## FeBr3 (iron tribromide) (R-3)
r2SCAN+U+rVV10 results
remark: without LO-TO splitting
top zone-centre optical mode: 255 cm⁻¹

## In3AsO7 (C222_1)
r2SCAN results
remark: without LO-TO splitting
top zone-centre optical mode: 860 cm⁻¹